{"formula": "Hf1 O4 Zr1", "sg": "Pc, #7", "case": "Si–Si defect pair (Si(Hf)–Si(Hf)), polar orthorhombic phase, Hf and Zr in alternate (001) planes, charge +1, spin 1/2, about C1 symmetry, nucleus: Si with 5 O at 1.68 to 1.81 Å, part of the defect, 1.81 Å from the atom with the most spin", "xc": "PBEsol on HSE06 geometries", "remark": "a lower, rearranged state exists; the isotropic part lacks core polarization", "²⁹Si isotropic hyperfine coupling constant [MHz]": 26.4, "axial spin-dipolar term b of the ²⁹Si A-tensor (A∥ = a_iso + 2b) [MHz]": -0.38}
{"formula": "a Ge dangling bond (backed by three Ge) near the interface of GeO2 on Ge(001)", "case": "1.5 Å into the Ge from interface 2, total charge 0, reaction: Ge-H → H in one of that atom's back bonds", "xc": "HSE06 + transition-state theory with a kT/h prefactor", "remark": "one path at one site in one model; not checked against measurements", "log10(k_forward [s⁻¹]), ZPE included, at 125 °C": -5.4, "log10(k_forward [s⁻¹]), ZPE included, at 400 °C": 2.3, "log10 k_−1 (k_−1 in s⁻¹, reverse step, ZPE-corrected) at 125 °C": 8.8, "log10 k_−1 (k_−1 in s⁻¹, reverse step, ZPE-corrected) at 400 °C": 10.7}
{"formula": "polar o-ZrO2 co-doped on the cation sublattice with Ba (3.12%) and Mo (3.12%)", "case": "σ = 0, Zr30BaMoO64 SQS (one configuration), homogeneous P reversal through P4_2/nmc", "xc": "PBEsol", "remark": "the same calculation in r2SCAN+rVV10 missed its lab check; real films switch at far lower fields", "theoretical intrinsic coercivity from the steepest slope of the polarization-reversal path, forward [MV/cm]": 7.6, "backward intrinsic coercive field (maximum-slope estimate from the switching path) [MV/cm]": 6.9}
{"formula": "α-SiO2 (quartz) (10-10) with 7.6 vicinal Si–OH per nm²", "case": "etch step (*O)3SiF + H2O(g) → (*O)2SiF(OH) + *OH (H2O breaking the Si-O back bond), 1.31 nm² surface cell", "xc": "rev-vdW-DF2//r2SCAN+rVV10", "remark": "not checked against measurements", "pre-reaction adsorption energy (negative = favorable) [eV]": -0.77, "product energy minus the sum of the isolated reactant energies [eV]": -0.29, "net energy change from non-interacting reactants to product at the preferred site among those tested [eV]": -0.43}
{"formula": "SiCl3 on Si-terminated NiSi2(111) with 13.0 preadsorbed Si atoms per nm²", "case": "surface cell area 1.15 nm²", "xc": "rev-vdW-DF2", "remark": "this method missed its lab check on clean surfaces; the surface itself rearranges", "ΔE_f (vs. HCl(g), SiH4(g), H2(g)) [eV]": -3.34, "ΔE_ads relative to the clean surface (positive = weaker adsorption) [eV]": -0.02}
{"formula": "monoclinic Al7 Ga1 N8", "sg": "Cm, #8", "case": "K-on-Ga substitution, ordered alloy", "xc": "r2SCAN with HSE06 band edges + a polaron self-interaction correction", "ZPL energy for electron capture by the -1 charge state [eV]": 2.66, "lattice relaxation energy for electron capture by the -1 charge state [eV]": 0.80, "average phonon energy ⟨ħω⟩ for electron trapping at a defect of charge -1 [meV]": 74, "Huang–Rhys factor (lower bound) for electron capture in the -1 charge state": 10.8, "classical nonradiative multiphonon (NMP) barrier for electron capture in charge state -1 [eV]": 1.08, "PL FWHM (300 K, electron capture, initial charge -1) [eV]": 0.61}
{"formula": "LaF3(0001)", "case": "ligand transfer F* + BCl3 → Cl* + BFCl2, which hands Cl to a top La atom (originally bonded to 9 F), 1.33 nm² cell", "xc": "r2SCAN+rVV10", "remark": "not checked against measurements", "energy of the most stable bound state found, relative to the separated reactants [eV]": -2.12, "reaction energy from the most strongly bound state found to the separated products [eV]": 1.36}
{"formula": "surface reaction SiI3OCH(CH3)2* → CH3CH(CH3)O* + SiI3* on C54 TiSi2(131) (Si/Ti termination, a < b < c setting)", "xc": "harmonic transition-state theory on r2SCAN+rVV10//rev-vdW-DF2", "remark": "the same calculation in rev-vdW-DF2 missed its lab check on barriers; an adsorbate has partly split; it probably has a faster way to split", "200 °C forward rate constant, log10(k/s⁻¹)": 6.9, "300 °C forward rate constant, log10(k/s⁻¹)": 8.0, "400 °C forward rate constant, log10(k/s⁻¹)": 8.8}
{"formula": "bare GaSb(110)", "case": "etch step *Ga + *SbH2 + HBr(g) → *Ga-Br + SbH3(g) (HBr turning SbH2 into SbH3; once the site has reacted with 2 HBr), 1.58 nm² cell", "xc": "r2SCAN+rVV10", "remark": "not checked against measurements; a better way to the gas may need less", "desorption energy E_des of the volatile product [eV]": 0.76}
{"formula": "β-Ga2O3 (C2/m) with P on 1.67% of the Ga sites (6.3×10²⁰ cm⁻³)", "case": "periodic array of neutral dopants, site beside 4 O, at the undoped r2SCAN lattice, site symmetry m, no spin-orbit coupling", "xc": "LAK on r2SCAN geometries", "remark": "not checked against measurements", "rigid-band E_F − E_CBM of the pure host at equal electron concentration [eV]": 1.192, "DOS at the Fermi level in the rigid-band approximation (undoped host, same electron density) [per eV per cm³]": 2e+21}
{"formula": "reconstructed hydroxylated tetragonal SrTiO3(001), SrO-terminated, with OH bridging two Sr and lattice OH, after adsorbing 1.7 HF per nm²", "case": "reaction HF(g) → HF(surface, split or whole), 1.21 nm² surface cell", "xc": "rev-vdW-DF2//r2SCAN+rVV10", "remark": "not checked against measurements", "ΔE_r averaged over coverage from 0 to this value [eV]": -1.66, "mean reaction energy between 0.8 nm⁻² and this coverage [eV]": -1.70}
{"formula": "an extra N atom in amorphous Ti35Al15N50", "case": "mean over cells, most stable site half filled in equilibrium with ideal N2 gas", "xc": "RPBE on rescaled r2SCAN geometries", "remark": "not checked against measurements; a learned potential made the glass", "decadic logarithm of the 25 °C gas pressure in bars": -42.1, "decadic logarithm of the 100 °C gas pressure in bars": -31.8, "decadic logarithm of the 400 °C gas pressure in bars": -13.7}
{"formula": "a-GaZnO (Ga:Zn = 1:5)", "case": "12 Ga atoms, defect-free, melt-quenched sample 5", "xc": "r2SCAN", "remark": "not checked against measurements; a learned potential made the glass", "standard deviation of the initial-state Ga 1s core-level shift across atoms [eV]": 0.19, "most negative Ga 1s core-level binding-energy shift from the average (initial-state approximation) [eV]": -0.50, "ΔBE_max(Ga 1s) (initial-state approximation, referenced to the site average) [eV]": 0.26}
{"formula": "the reaction Ni(dmap)2* → Ni(CH3N(CH3)CHCH(CH3)O)(dmap)* + H* on Ni/Si-terminated NiSi(111) precovered with 2.6 H per nm²", "case": "1.54 nm² cell, dmap: 1-dimethylamino-2-propoxide", "xc": "harmonic transition-state theory on optB88-vdW//rev-vdW-DF2", "remark": "the same calculation in rev-vdW-DF2 missed its lab check on clean surfaces' barriers; may be too fast, as any rise to the separated fragments isn't counted; further bonds break past the saddle", "200 °C forward rate constant, log10(k/s⁻¹)": -7.1, "300 °C forward rate constant, log10(k/s⁻¹)": -3.4, "400 °C forward rate constant, log10(k/s⁻¹)": -0.8, "log10 of the reactive sticking coefficient at 300 °C, neglecting site blocking by the layer": 0.0}
{"formula": "initially bare Ta(110), after adsorbing 13.0 Cl per nm²", "case": "removal of one surface atom as TaCl5(g), 0.92 nm² cell", "xc": "rev-vdW-DF2//r2SCAN+rVV10", "remark": "not checked against measurements; an upper bound", "energy of removal at the most favourable site found, using surface ligands where any are needed [eV]": 2.00}
{"formula": "o-HfO2", "sg": "Pca2_1, #29", "case": "vacancy–C defect pair (V(O)–C(O)), charge +1, spin 1/2, on the O site with 4 Hf at a mean 2.18 Å and the O site with 4 Hf at a mean 2.18 Å, about C1 symmetry, nucleus: Hf with 6 O at 2.06 to 2.25 Å and 1 C at 2.32 Å, 2.32 Å from the atom with the most spin", "xc": "PBEsol on HSE06 geometries", "remark": "this charge is never the stable one; the electron may be partly the host's own", "spin-up minus spin-down electron count in the atom's Voronoi cell [electrons]": 0.043}
{"formula": "the gas-phase dissociative electron attachment e⁻ + SnMe3(NHMe) → SnMe3⁻ + NHMe", "xc": "CCSD(T)//ωB97X-D3(BJ)", "remark": "not checked against measurements", "thermodynamic threshold energy at 0 K [eV]": 1.42}
{"formula": "a-GaZnO (Ga:Zn = 5:1)", "case": "Ga atom (bonded to 5 O; 3.07 Å from the defect) at an O vacancy (charge 0; the missing O was bonded to 3 Ga; nearest metals Ga at 1.5 Å, Ga at 1.6 Å, Ga at 2.8 Å, Ga at 3.1 Å and Ga at 3.7 Å)", "xc": "r2SCAN", "remark": "such values missed their lab check; a learned potential made the glass", "⁷¹Ga quadrupolar coupling constant C_Q [MHz]": 12.4, "asymmetry η_Q of the quadrupole coupling tensor": 0.84}
{"formula": "germanium-doped AlSb (F-43m) with a dopant concentration of 2.7×10²⁰ atoms/cm³ (1.56% of the antimony replaced)", "case": "periodically arranged neutral impurities, cell dimensions from r2SCAN+rVV10 for the undoped crystal, no spin-orbit interaction", "xc": "LAK on r2SCAN geometries", "remark": "not checked against measurements", "calculated undoped band-gap energy E_g0 [eV]": 1.644}
{"formula": "amorphous In-Ga-Zn oxide (In:Ga:Zn = 1:3:2)", "case": "O atom (bonded to 1 In, 1 Ga and 1 Zn; to 1 In, 1 Ga and 2 Zn without the defect; 2.48 Å from the defect) at an O vacancy (charge 0; the missing O was bonded to 2 In and 2 Zn; nearest metals Zn at 1.4 Å, In at 1.8 Å, Zn at 2.3 Å, In at 3.1 Å and Zn at 3.2 Å)", "xc": "r2SCAN", "remark": "such values missed their lab check; a learned potential made the glass; the sign means little, as η is near 1", "NQCC C_Q for ¹⁷O [MHz]": -3.77, "asymmetry η_Q of the quadrupole coupling tensor": 0.99}
{"formula": "one Cl atom on free-standing graphene with a divacancy whose 4 rim atoms each carry one H", "xc": "HSE06-D3(BJ) on r2SCAN+rVV10 geometries", "remark": "r2SCAN+rVV10 missed the one such barrier measured; partly strain, at r2SCAN+rVV10's lattice constant", "transition-state energy E_TS for penetration (isolated-atom reference) [eV]": 2.68, "energy at the penetration saddle point, ½ Cl2 reference [eV]": 4.00, "saddle-point energy for passage through the sheet, relative to the pristine-sheet adatom [eV]": 3.36}
{"formula": "(111) facet of In2O3 in the bixbyite structure, hydroxylated to 3.4 bridging OH per nm²", "case": "N atom (in C4H12NSi; bonded to 2 C and Si, and to In of the surface) of the adsorbed product of the step O-H* + SiH2(NEt2)2 → O-SiH2(NEt2)* + HNEt2, surface coverage 0.56 nm⁻²", "xc": "r2SCAN ΔSCF on r2SCAN+rVV10 geometries", "remark": "its lab check passed, but had no case like this; the product may have lower forms", "N 1s core ionization energy (relative to the vacuum level of the surface with no adsorbate, calibrated using one experimental peak) [eV]": 403.08}
{"formula": "amorphous indium gallium zinc oxide with an atomic ratio of In:Ga:Zn = 1:1:2", "case": "Zn atom (bonded to 4 O; 3.50 Å from the defect) at an O vacancy holding one H (charge +1; as H on metal; the missing O was bonded to 2 In and 2 Zn; nearest metals Zn at 1.7 Å, In at 2.2 Å, In at 2.5 Å, Zn at 2.7 Å and Ga at 3.2 Å)", "xc": "r2SCAN", "remark": "not checked against measurements; a learned potential made the glass; without the cell's charged background, about 0.2 eV higher per unit of positive charge; with the core hole its sign may differ", "initial-state Zn 1s core-level shift (CLS) from the mean Zn binding energy in the defect-free film [eV]": 0.06, "Zn 1s BE shift (initial state only, same atom, defective minus pristine) [eV]": 0.13}
{"formula": "La-doped tetragonal (P42/nmc) HfO2 with La on 12.5% of cation sites and compensating vacancies on 3.12% of O sites", "case": "in-plane cell vectors of the polar phase's (001) plane scaled by -2% biaxial strain, own orientation of lowest energy, one special quasi-random Hf28La4O62 cell", "xc": "PBEsol", "remark": "the same calculation in r2SCAN+rVV10 missed its lab check; the polar phase is strongly distorted; the tetragonal cell is distorted, and is tetragonal only on average", "total energy relative to the ferroelectric orthorhombic (Pca2_1) film [meV per formula unit]": -24.5}